GaAlF<sub>4</sub> in C2/m
functional: r2SCAN+rVV10
effective mass of holes at 2° to the a-axis: 2.5 m₀
m*<sub>h</sub>,b: 4.3 m₀

K2PbCl2F2 in I4/mmm
functional: r2SCAN+rVV10
hole effective mass in the ab plane: 0.41 m₀

Li<sub>5</sub>Mn<sub>2</sub>Fe<sub>3</sub>O<sub>10</sub> in P-1
functional: r2SCAN+U
effective mass of holes at 24° to the ac-plane normal: 0.84 m₀
hole eff. mass (17° from bc-plane normal): 8.1 m₀
hole mass along an axis tilted 18° from [101]: 30 m₀

C8H3Cl3N2O2 in P-1
functional: r2SCAN+rVV10
effective mass of holes at 5° to the a-axis: 1.2 m₀
effective mass of holes at 12° to the ac-plane normal: 5.5 m₀
hole eff. mass (10° from ab-plane normal): 14 m₀